Computed values

| Formula | Space group | Case | Theory | Result |
|---|---|---|---|---|
| MoV5C4 | #83 | - | AM05 | calculated band gap Eg 0.00 eV |
| alpha-TeO2 | - | +2% biaxial strain in the (001) plane | SCAN+rVV10 | conduction-band effective mass 0.90 mₑ |